With r2SCAN+rVV10, we obtain for Fm-3m ZrN(100) on P212121 BaGeO3(001) (remark: this method failed a lab check: work of separation) a work of separation of 0.780 J/m^2.
Calculations on the K0.5Na0.5TaO3/KTaO3 heterojunction, pseudomorphic on LaScO3(001) with a dielectric-dependent hybrid + spin-orbit coupling (remark: this method failed a lab check: barrier for electrons) yield a CBM of the second layer relative to the first layer of -0.0965 eV.
Calculations on I4/mcm Ta5Si3(110) on Fm-3m Ag(111), fit 2 with r2SCAN+rVV10 yield a work of separation of 2.83 J/m^2, a minimum interfacial distance of 2.61 Å and a contact potential difference Φ(film) − Φ(substrate) of -0.278 eV.
With r2SCAN+rVV10 with HSE06 band edges, we obtain for P3221 SiO2(10-10) on P42/mnm MgF2(110) a VBM of the film relative to the substrate of 1.86 eV and a CBM of the film relative to the substrate of 0.0918 eV.
Calculations on ZnTe (110) with a Ta2Se (001) overlayer with r2SCAN+rVV10 with HSE06 band edges (remark: this method failed a lab check: a barrier's change between two metals on one substrate) yield a Schottky barrier to the conduction band of 0.562 eV and a Schottky barrier to the valence band of 1.47 eV.
Calculations on ML HfS2/Sc (0001) with r2SCAN+rVV10 with HSE06 band edges (remark: the sheet didn't stay whole; this method failed a lab check: a barrier's change between two contacts, against spectra) yield a Schottky barrier to the conduction band of 0.369 eV and a Schottky barrier to the valence band of 1.68 eV.
With r2SCAN+rVV10, we obtain for SnSb2Te4 (0001) on top of Si (111) a minimum interfacial distance of 2.68 Å.
With r2SCAN+rVV10, we obtain for Pmmn Cu3Ge(001) on Fm-3m MgO(100) a minimum interfacial distance of 2.22 Å and an interface dipole potential of 1.32 eV.
With r2SCAN+rVV10 with HSE06 band edges, we obtain for CaF2 (111) on top of Si2N2O (010) a VBM of the film relative to the substrate of -3.87 eV and a CBM of the film relative to the substrate of -1.03 eV.
With r2SCAN+rVV10 with HSE06 band edges, we obtain for a vertical PtSe2/SnS heterostructure of monolayers a CBM of the top layer relative to the bottom layer of -0.894 eV.
Calculations on V (110) on top of Fe2B (211) with r2SCAN+rVV10 yield a work of separation of 5.86 J/m^2, a minimum interfacial distance of 2.12 Å and a contact potential difference Φ(film) − Φ(substrate) of 0.272 eV.
With r2SCAN+rVV10 with HSE06 band edges, we obtain for orthorhombic BaTiO3 (010) on top of cubic ZnS (100) a VBM of the film relative to the substrate of -1.10 eV and a CBM of the film relative to the substrate of -0.986 eV.